MACE-MPA-0 (machine-learned potential) run on CoNiPt (P3m1) (remark: without LO-TO splitting) finished: highest optical phonon frequency at Γ = 248 cm⁻¹
r2SCAN+rVV10 run on Mo₃S₈Ta (Imm2) (remark: doubtful: it includes the strain energy of another functional's geometry) finished: ΔEf = -1.1 eV atom⁻¹
DFT-PBEsol run on tetragonal F₆KSb (P4₂/mcm), at a pressure of 2.5 GPa (remark: doubtful) finished: hole eff. mass (directional harmonic avg.) = 5.385 m₀
MACE-MPA-0 (machine-learned potential) run on Fe3Co2Ni (Cmmm) finished: polycrystalline shear modulus in the Voigt-Reuss-Hill approximation = 80.02 GPa, E_VRH = 210.9 GPa, Poisson's ratio νH in the Hill approximation = 0.318, isotropic aggregate VP = 6.063 km/s, polycrystalline shear wave velocity = 3.133 km/s, θD from elastic constants = 460.2 K
DFT-PBE run on CoGe₃Sc₃ (Pnma) finished: V/N = 18 Å3/atom
DFT-PBEsol run on Hf3GeO8 (Pmmm) finished: calculated lowest direct bandgap = 1.083 eV
optB88-vdW run on rocksalt PbTe, -2% uniaxial strain parallel to [001] finished: elastic strain energy = 4.921 meV atom⁻¹, uniaxial stress (+ tensile, − compressive) = -2.232 GPa
rev-vdW-DF2 run on AlBN₂ (P-6m2) (remark: doubtful) finished: hole eff. mass (directional harmonic avg.) = 1.921 m₀
DFT (r2SCAN) run on SeSn₂Te (Cm), lattice fixed to that of Ge₂SeTe finished: density of states within about 0.4 eV of the Fermi energy = 0.178 states/eV per atom
DFT-PBE run on CrFe₃ (C2/m) finished: net magnetic moment μ = 0.0 μ_B/atom
DFT-PBE run on Fe7Co (C2/m), +1.5% uniaxial strain along [001] finished: lattice parameter a = 4.909 angstrom, unit-cell parameter b = 16.03 angstrom, lattice constant c = 2.499 angstrom, D_calc = 8.077 g/cm^3, average nearest-neighbor distance = 2.450 angstrom, minimum first-shell distance around Co = 2.451 angstrom
DFT-PBE run on Hf₂In₂O₇ (C2/m), applied [010]–[100] shear of +0.75% finished: electron band mass = 0.47 m₀
DFT (LDA) run on HgO (P3₂21) (remark: doubtful: it includes the strain energy of another functional's geometry) finished: ΔEf = -0.5 eV atom⁻¹; vs experimental value: formation enthalpy = -90.33 kJ/mol (red, hexagonal, 298 K)
DFT-PBE run on HfN₂Zr (Fdd2) (remark: doubtful: it includes the strain energy of another functional's geometry) finished: energy relative to the P-6m2 ordering = 0.474 meV atom⁻¹
PBE+U run on Y4Ni3O10 (I4/mmm) finished: net magnetic moment μ = 0.2 μ_B/atom
DFT-PBE run on zincblende CGe, -1% biaxial strain parallel to (001) finished: calculated energy gap = 1.6 eV